Calculated properties

Q: What does r²SCAN give for ordered Ga2S2Te0.75Se0.25 [Pmm2]?
A: The energy of formation is -0.72 eV/atom.

Q: What does PBEsol give for the (001) surface of ReSeTe [F-43m] (15.3 Å film)?
A: The calculated band gap is 0.00 eV.

Q: What does MACE-MPA-0 (machine-learned potential) give for ordered LaSe1.75S0.25 [P1]?
A: The volume is 25.7 Å³/atom.

Task: estimate the WC result for the Au3Lu(100) surface [Pmmn] (4.9-Å-thick slab) (remark: doubtful: it includes the strain energy of another functional's geometry).
Answer: surface energy 1.32 J/m2

Q: What does HSE06 give for Ta3WMo4Ru4Pt4 [Immm]?
A: The density of states within about 0.4 eV of the Fermi level is 0.525 states/eV per atom and the energy of mixing from WMoRuPt and TaMoRuPt in the Pmmm structure is -6.711 meV/atom.

Q: What does r²SCAN give for Al2C2NbTi3 [P3m1]?
A: The density of states within about 0.4 eV of the Fermi level is 0.359 states/eV per atom.

Q: What does rVV10 give for a free-standing 2D crystal of Br6Li2Pd [P-31m] (4L)?
A: The electron affinity is 6.06 eV.

Task: estimate the MACE-MPA-0 (machine-learned potential) result for the point defect C(N) (site 4 of 4) in N3Nb2Ta [Imm2] (sublattice concentration 1/12).
Answer: substitution energy 2.10 eV

Task: estimate the LDA result for Pt3Ir2Co [Cmmm].
Answer: net moment 0.38 μB/atom

Task: estimate the MACE-MPA-0 (machine-learned potential) result for the point defect Sn(Te) in chalcopyrite silver aluminum telluride (sublattice concentration 1/16).
Answer: substitution energy 1.55 eV

Q: What does HSE06 give for a neutral Ca vacancy (8-fold site) in CaGe2 [P-3m1] (36-atom cell)?
A: The density of states within about 0.4 eV of the Fermi level is 0.117 states/eV per atom.

Task: estimate the PBEsol result for the point defect Rb(Cs) (18-fold site) in Bi2Cs2Pd [C2/c] (sublattice concentration 1/12).
Answer: substitution energy 0.18 eV

Task: estimate the LDA result for a sheet of Sn3S4Se2 [C2/m] (1 layer).
Answer: electron affinity 5.40 eV

Q: What does HSE06 give for MgGa2Al2 [I4/mmm]?
A: The density of states within about 0.2 eV of the Fermi level is 0.251 states/eV per atom.

Q: What does PBEsol give for the sodium peroxide(010) surface [Immm] (12.1-Å-thick slab)?
A: The surface energy is 0.51 J/m2.

Q: What does WC give for Hf3RhCoCuAl3 [P-6]?
A: The density of states within about 0.4 eV of the Fermi level is 0.423 states/eV per atom.

Task: estimate the r²SCAN result for Al substituting for Si in BaIr4Si4 [I4/m] (1 in 12).
Answer: lattice constant a 8.817 Å, lattice constant c 4.097 Å, mean distance from the doped site to its 6 nearest neighbours 2.468 Å and change in volume per atom 0.342 %

Q: What does HSE06 give for the dihafnium sulfide(11-20) surface [P6_3/mmc] (6.7-Å-thick slab)?
A: The work function is 3.36 eV.

Task: estimate the r2SCAN+D3(BJ) result for a free-standing 2D crystal of STeW [R3m] (layer number N = 1) (remark: doubtful).
Answer: electron affinity 4.54 eV

Q: What does LDA give for a sheet of Zr3VS8 [R-3m] (1 layer)?
A: The calculated band gap is 0.00 eV.

Q: What does HSE06 give for the (100) surface of YNbSn [P4/nmm] (10.4 Å film)?
A: The work function is 3.81 eV.

Task: estimate the PET-MAD-S 1.6 (machine-learned potential) result for BiInSe3 [Pnma].
Answer: volume 28.2 Å³/atom

Task: estimate the HSE06 result for the LiNbOsSn(110) surface [F-43m] (11.1-Å-thick slab) (remark: doubtful: it includes the strain energy of another functional's geometry).
Answer: surface energy 2.25 J/m2

Q: What does r²SCAN give for HfNSnZn [Cmcm]?
A: The density is 8.349 g/cm³, the mean distance to the nearest neighbour is 2.214 Å, the lattice constant a is 3.246 Å, the lattice constant b is 21.61 Å, the lattice constant c is 4.270 Å and the mean distance from Sn to its 4 nearest neighbours is 2.790 Å.